DFT results

According to PBE, Au5Rb (P6/mmm) (lattice fixed to that of KAu5) has a near-Fermi-level density of states (DOS, window half-width ≈ 0.2 eV) of 0.218 states/eV per atom.
At the PBEsol level, CuPt (P4/mmm) (at p = 6 GPa) shows a mean atomic volume of 12.9 Å^3/atom.
At the r2SCAN level, Li4SnCO6 (C2) (at 16 GPa) shows a mean atomic volume of 8.9 Å^3/atom.
According to PBE, Ge2Sc2S2Te3 (Cm) (at p = 3 GPa) has a computed VBM–CBM gap of 0.44 eV.